Simulation summary

- HfWSi2C4 (P3m1, trigonal), (11-20) surface, film 8.0 angstroms in thickness: r2SCAN meta-GGA nearest-neighbor distance averaged over all atoms 1.907 Å, extent of the slab's atomic coordinates along the surface normal 7.105 Å, closest atom–atom distance 1.772 Å
- MgCd5Te6 (P2, monoclinic), neutral native Mg interstitial, supercell of 24 atoms: optB86b-vdW (remark: doubtful) net magnetic moment of the simulation cell (spin only) 0.003 Bohr magnetons
- WCl4 (C2/m), neutral Cl interstitial, 40-atom cell, Cl-rich: MS-B86bl (remark: doubtful: it includes the strain energy of another functional's geometry) formation energy E_f 1.9 eV
- Ru2CoNi (P-6m2, hexagonal), (11-20) surface, film 6.5 angstroms in thickness: HSE06 hybrid DFT average DOS within approximately ±0.2 eV of the Fermi level 0.413 states/eV per atom, electron spin polarization in an energy window around EF -11.01 %, largest local spin magnetic moment μ_spin 2.223 Bohr magnetons
- WCoPt (Imm2, orthorhombic), (010) surface, film 9.2 angstroms in thickness: HSE06 hybrid DFT magnetization M 0.6 μB/atom
- Hf6Al2N (Fm-3m), (111) surface, 10.0 Å film: GGA-PBEsol calculated band gap Eg 0.0 eV
- Ca2BiAs (P4/mmm, tetragonal), (110) surface, film 5.0 angstroms in thickness: HSE06 hybrid DFT (remark: doubtful: it includes the strain energy of another functional's geometry) surface energy 0.4 J/m²
- Ti2WCo3Ge3 (Amm2, orthorhombic), (010) surface, film 20.9 angstroms in thickness: HSEsol (remark: doubtful) workfunction 3.9 eV
- YNiAl4Ge2 (R-3m, rhombohedral), (11-20) surface, film 8.1 angstroms in thickness: r2SCAN meta-GGA surface energy 1.4 J/m²
- Ca5Pb3 (P63/mcm), (10-11) surface, 10.4 Å film: HSE06 hybrid DFT (remark: doubtful: it includes the strain energy of another functional's geometry) surface energy 0.6 J/m²
- Hf6CN5 (C2/m): GGA-PBEsol closest atom–atom distance 2.228 Å
- Ba5Al6 (P-6m2, hexagonal): DFT-LDA average DOS within approximately ±0.4 eV of the Fermi level 0.704 states/eV per atom
- Ga2Al4N3P3 (Cm, monoclinic), neutral Al-site vacancy (site 4 of 4), supercell of 48 atoms: DD-RSH-CAM calculated widest band gap in the vicinity of the Fermi level 1.183 eV, calculated occupied-unoccupied gap 0.000 eV
- D019 MoIr3, La replacing Mo, 1/6 substitution: GGA-PBEsol energy of substitution 1.8 eV
- Cu2Sb-type MnAlGe (P4/nmm, tetragonal), Si replacing Mn, 1/8 substitution: GGA-PBEsol energy of substitution 1.2 eV
- Pd4Pt4Si (Cm, monoclinic): PET-MAD-S 1.6 (machine-learned potential) V/N 15 Å3/atom